DFT results

Formula	Case	Functional	Remark	Imaginary vibrational frequency of O in the fixed host (lowest of three modes) [cm⁻¹]	Rigid-host ν_vib(O) for the middle of the three modes [1/cm]	Highest of the three normal-mode frequencies of oxygen in a rigid host [1/cm]
added oxygen atom in amorphous Mo₂C	1.94, 1.94 and 2.01 Å from nearby molybdenum atoms, at the highest TS of one cell's lowest-barrier percolating path	DFT-r2SCAN	a learned potential made the glass	212	577	741
added oxygen atom in amorphous Ti₃₇Al₂₇C₃₆	in one cell, at the highest saddle of the easiest endless path, with nearby atoms Al 1.75, Al 1.79, Ti 1.98 Å away	DFT-r2SCAN	a learned potential made the glass	85	420	722
added oxygen atom in amorphous W₂C	1.91, 1.93 and 1.96 Å from nearby tungsten atoms, at the highest TS of one cell's lowest-barrier percolating path	DFT-r2SCAN	a learned potential made the glass	302	661	782
added oxygen atom in amorphous Ta₄N₅	in one cell, at the highest saddle of the easiest endless path, with nearby atoms Ta 1.99, Ta 2.04, Ta 2.18, Ta 2.34 Å away	DFT-r2SCAN	a learned potential made the glass	200	488	728